TlO (I4/mmm, No. 139)
functional: HSE06 hybrid DFT
remark: doubtful: it includes the strain energy of another functional's geometry
ΔEf: -0.60 eV/atom